Simulation summary

When Sr3Pt2Sn3 (Cmcm) is calculated with r²SCAN, the 450 nm reflectance is 46 %, the 550 nm reflectance is 43 %, the 633 nm reflectance is 45 % and the 650 nm reflectance is 46 %. When Y$_2$Pt$_6$Ge (P-3m1, No. 164) is calculated with r²SCAN, the 450 nm reflectance is 54 %, the 550 nm reflectance is 51 %, the 633 nm reflectance is 54 % and the 650 nm reflectance is 54 %.